First-principles data

At the r2SCAN+rVV10 level, a neutral S vacancy defect in BiSb3S6 (space group #11) (2e (0.78, 0.25, 0.78), S-rich environment) shows an energy of formation of 1.49 eV.
According to HSE06, a Mo-on-Mg antisite defect in β-MgMoO4 (Wyckoff site 4i, x = 0.2, y = 0, z = 0.36) (remark: further charges may be stable) has a (+/0) level relative to the valence band maximum of 4.49 eV, a (+/0) level's depth below the conduction band minimum of 0.71 eV, a (0/-) level relative to the valence band maximum of 4.97 eV and a (0/-) level's depth below the conduction band minimum of 0.23 eV.
According to r2SCAN+U, ilmenite-type ZnMnO3(10-17) (O-terminated, with ZnO and Mn beneath, from the bulk band edges) has an E_vac − E_CBM of 5.10 eV.
At the r²SCAN level, a neutral Cr vacancy defect in PrCr2B6 (space group #71) (chromium-rich environment) shows an unrelaxed defect formation energy of 2.88 eV and a net magnetic moment change without the 4f contribution of 1.4 Bohr magnetons.
According to r²SCAN, the (010) surface of baddeleyite-type TiO2 (space group P21/c) (ending in half a plane of O over O) has a tensile surface stress τ averaged over in-plane directions of 0.5 N/m.
According to r2SCAN with HSE06 band edges, a N atom occupying an O lattice site in double perovskite La2MgPtO6 (Wyckoff position 4e at (0.26, 0.71, 0.04)) has a PL FWHM (300 K, electron capture, initial charge 0) of 0.54 eV.
At the r²SCAN level, a self-trapped hole in Ag2Ta4O11 (space group R-3c) shows a polaron binding energy of 0.73 eV, a height of the level above the top of the valence band of 1.73 eV, a distortion energy E_dist of 1.00 eV and a hopping barrier of 0.27 eV.
According to r2SCAN+rVV10, TiTe2 (space group R-3m) has an exfoliation energy per unit area of 19.8 meV/Å^2, an exfoliation energy of 81 meV atom⁻¹, an exfoliation energy for a more favorable stacking order of 22.5 meV/Å^2, a monolayer density of states at the Fermi level of 0.44 per eV per atom and a work function W of the 2D sheet of 4.96 eV.